DFT results

Compound, Space group, Functional, Result
Sr2RhAu3Ga4 intermetallic, "P-4m2, No. 115", DFT-r2SCAN, perceptual lightness L* 84; a* (CIELAB colour) 2; CIE b* 6; chroma (C*ab) 6
sodium strontium bismuth selenide (NaSrBiSe3), "P21/m, No. 11", r²SCAN+rVV10, first-neighbor distance r(Bi–Se) 2.79 Å; first-neighbor distance r(Na–Se) 2.96 Å; first-neighbor distance r(Sr–Se) 3.05 Å
magnesium manganese vanadium oxide (Mg30MnVO32), "P4/mmm, No. 123", r²SCAN+U, bulk elastic modulus 167 GPa
plutonium manganese ruthenium silicide (PuMnRuSi2), "I-4m2, No. 119", DFT-r2SCAN, net magnetization 0.0 μB/atom